Calculated properties

According to PET-OMat-S (machine-learned potential), Ni4AgAuSn2 (R3m) has an average volume per atom of 15 Å^3/atom.

At the DFT-LDA level, Ge5Sn (P2/m) (-1.2% (001) biaxial strain) shows a DOS within ~0.4 eV of EF of 0.068 states/eV per atom.